First-principles data

an isolated pair of neutral Ca and Bi atoms (lowest electronic state found, relative to the separate atoms) was studied in scalar-relativistic Hartree-Fock (remark: not checked against measurements; lacks spin-orbit coupling, which matters here), where its interaction energy (1.1 Å apart) equals 144.4 eV, its interaction energy (1.2 Å apart) equals 101.2 eV, its interaction energy (1.3 Å apart) equals 71.55 eV, its interaction energy (1.4 Å apart) equals 50.37 eV, its interaction energy (1.5 Å apart) equals 35.70 eV and its interaction energy (1.6 Å apart) equals 25.54 eV. the In + Xe system (two neutral atoms in free space) (ΔE = E_pair − ΣE_atom, lowest electronic state identified) was studied in scalar-relativistic MP2 (remark: not checked against measurements; less sure, as one determinant describes the pair poorly), where its interaction energy (0.6 Å apart) equals 2047.6 eV and its interaction energy (0.8 Å apart) equals 764.3 eV.